First-principles data

compound & space group & case & functional & remark & result \\
\hline
rhombohedral antimony telluride & - & Ga_Sb defect, chemical potentials referenced to the elemental phases & rev-vdW-DF2 with HSE06 band edges & an unsure finite-size correction; not checked against measurements & midgap formation energy -0.19 eV; favoured charge state with the Fermi energy at the middle of the band gap -2 e \\
InAl7N8 & Cm & Ga on Al's site, an ordered alloy, on the 2a site with 4 N neighbours at a mean 1.91 Å, with the pure elements as reservoirs & hybrid DFT (HSE06) & not checked against measurements & midgap formation energy 1.83 eV; favoured charge state with the Fermi energy at the middle of the band gap 0.00 e; formation energy at the VBM for charge state 0 1.83 eV \\
GaAl7N8 & Cm & Cr on Al's site, an ordered alloy, on the 4b site with 4 N neighbours at a mean 1.89 Å, with the pure elements as reservoirs & hybrid DFT (HSE06) & a hybrid suits this metal reservoir poorly; not checked against measurements & midgap formation energy 3.06 eV; favoured charge state with the Fermi energy at the middle of the band gap 0.00 e; formation energy at the VBM for charge state +2 0.56 eV; formation energy at the VBM for charge state +1 0.66 eV; formation energy at the VBM for charge state 0 3.06 eV; formation energy at the VBM for charge state -1 6.69 eV \\
tetragonal barium titanate & - & Ga_Ba defect, chemical potentials referenced to the elemental phases & hybrid DFT (HSE06) & the perfect host is probably unstable at 0 K; not checked against measurements & midgap formation energy 3.78 eV; favoured charge state with the Fermi energy at the middle of the band gap 1 e; formation energy at the VBM for charge state +1 2.09 eV; formation energy at the VBM for charge state -1 7.89 eV \\
α-germanium selenide & - & Ru_Ge defect, chemical potentials referenced to the elemental phases & r2SCAN+rVV10 with HSE06 band edges & not checked against measurements & midgap formation energy 1.01 eV; favoured charge state with the Fermi energy at the middle of the band gap 0.00 e \\
zinc-blende GaSb & F-43m & interstitial Ru, with the pure elements as reservoirs & r2SCAN+rVV10 with HSE06 band edges & an unsure finite-size correction; a lower state may be missing; not checked against measurements & midgap formation energy 2.46 eV; favoured charge state with the Fermi energy at the middle of the band gap 0.00 e \\
ZnInGaO4 & R3m & Fe on Ga's site, with the pure elements as reservoirs & hybrid DFT (HSE06) & a hybrid suits this metal reservoir poorly; not checked against measurements & midgap formation energy 0.64 eV; favoured charge state with the Fermi energy at the middle of the band gap 0.00 e; formation energy at the VBM for charge state +1 -0.11 eV; formation energy at the VBM for charge state 0 0.64 eV \\
zinc-blende ZnSe & F-43m & Li_i defect, chemical potentials referenced to the elemental phases & rev-vdW-DF2 with HSE06 band edges & a lower state may be missing; not checked against measurements & midgap formation energy -0.90 eV; favoured charge state with the Fermi energy at the middle of the band gap 1 e \\
CuAu-ordered GaAlAs2 & P-4m2 & Sb on Ga's site, an ordered alloy, in the growth that favours it most, with chemical potentials relative to the elements of 0 eV for Sb and -0.9 eV for Ga & r2SCAN with HSE06 band edges & not checked against measurements & midgap formation energy 1.56 eV \\
3C-silicon carbide & - & Ta_i defect, chemical potentials referenced to the elemental phases & hybrid DFT (HSE06) & a lower state may be missing; a hybrid suits this metal reservoir poorly; not checked against measurements & midgap formation energy 9.51 eV; favoured charge state with the Fermi energy at the middle of the band gap 2 e; formation energy at the VBM for charge state +4 5.68 eV; formation energy at the VBM for charge state +3 6.21 eV; formation energy at the VBM for charge state +2 7.29 eV; formation energy at the VBM for charge state +1 8.89 eV \\
zinc-blende boron nitride & - & As_B defect, chemical potentials referenced to the elemental phases & hybrid DFT (HSE06) & not checked against measurements & midgap formation energy 9.84 eV; favoured charge state with the Fermi energy at the middle of the band gap 2 e; formation energy at the VBM for charge state +2 4.05 eV; formation energy at the VBM for charge state +1 8.01 eV; formation energy at the VBM for charge state 0 12.32 eV \\
wurtzite cadmium sulfide & P6_3mc & Mo_Cd defect, chemical potentials referenced to the elemental phases & r2SCAN+rVV10 with HSE06 band edges & not checked against measurements & midgap formation energy 1.77 eV; favoured charge state with the Fermi energy at the middle of the band gap 2 e \\
tungstenite (tungsten disulfide) & P6_3/mmc & Pd_i defect, chemical potentials referenced to the elemental phases & rev-vdW-DF2 with HSE06 band edges & a lower state may be missing; not checked against measurements & midgap formation energy 1.46 eV; favoured charge state with the Fermi energy at the middle of the band gap 0.00 e \\
monoclinic zirconia & - & Cu_i defect, chemical potentials referenced to the elemental phases & r2SCAN with HSE06 band edges & a lower state may be missing; not checked against measurements & midgap formation energy 2.09 eV; favoured charge state with the Fermi energy at the middle of the band gap 1 e \\
zinc-blende aluminum phosphide & - & Y_Al defect, chemical potentials referenced to the elemental phases & rev-vdW-DF2 with HSE06 band edges & not checked against measurements & midgap formation energy 0.29 eV; favoured charge state with the Fermi energy at the middle of the band gap 0.00 e \\
2H-MoSe2 & P63/mmc & interstitial Si, with the pure elements as reservoirs & r2SCAN+rVV10 with HSE06 band edges & a lower state may be missing; not checked against measurements & midgap formation energy 3.23 eV; favoured charge state with the Fermi energy at the middle of the band gap 0.00 e \\